RhSnS3 [P21/m] by r2SCAN+rVV10 (remark: metallic, and in good metals electrons carry most of the heat) -> K/μ 1.93, longitudinal sound velocity 3.95 km/s, v$_t$ 2.19 km/s, mean sound velocity v$_m$ 2.44 km/s, T$_D$ 268 K, κ$_{ph}$,min 0.63 W/(m·K)
CaMg5Ag2 [Immm] by DFT-r2SCAN (remark: metallic, and in good metals electrons carry most of the heat) -> K/μ 2.60, longitudinal sound velocity 4.35 km/s, v$_t$ 2.19 km/s, mean sound velocity v$_m$ 2.46 km/s, T$_D$ 256 K, κ$_{ph}$,min 0.59 W/(m·K)
rhombohedral Cs$_4$Mg$_3$CdF$_{12}$ [R-3m] by DFT-r2SCAN -> K/μ 2.08, longitudinal sound velocity 4.30 km/s, v$_t$ 2.33 km/s, mean sound velocity v$_m$ 2.60 km/s, T$_D$ 303 K, κ$_{ph}$,min 0.76 W/(m·K)
tetragonal V$_2$Ir$_3$Ga [P4/mmm] by DFT-r2SCAN (remark: metallic, and in good metals electrons carry most of the heat) -> K/μ 2.12, longitudinal sound velocity 5.31 km/s, v$_t$ 2.86 km/s, mean sound velocity v$_m$ 3.19 km/s, T$_D$ 396 K, κ$_{ph}$,min 1.1 W/(m·K)
orthorhombic V$_2$MnIr$_3$ [Cmmm] by DFT-r2SCAN (remark: metallic, and in good metals electrons carry most of the heat) -> K/μ 1.86, longitudinal sound velocity 5.41 km/s, v$_t$ 3.03 km/s, mean sound velocity v$_m$ 3.37 km/s, T$_D$ 419 K, κ$_{ph}$,min 1.1 W/(m·K)
triclinic Cr$_2$RuSe$_4$ [P-1] by DFT-r2SCAN -> K/μ 1.49, longitudinal sound velocity 3.50 km/s, v$_t$ 2.09 km/s, mean sound velocity v$_m$ 2.31 km/s, T$_D$ 250 K, κ$_{ph}$,min 0.57 W/(m·K)
orthorhombic CaLaNi$_2$Ge$_4$ [Amm2] by DFT-r2SCAN (remark: metallic, and in good metals electrons carry most of the heat) -> K/μ 1.88, longitudinal sound velocity 4.94 km/s, v$_t$ 2.76 km/s, mean sound velocity v$_m$ 3.07 km/s, T$_D$ 343 K, κ$_{ph}$,min 0.82 W/(m·K)
LaAuS2 [Pc] by r2SCAN+rVV10 -> K/μ 3.52, longitudinal sound velocity 2.91 km/s, v$_t$ 1.32 km/s, mean sound velocity v$_m$ 1.49 km/s, T$_D$ 146 K, κ$_{ph}$,min 0.34 W/(m·K)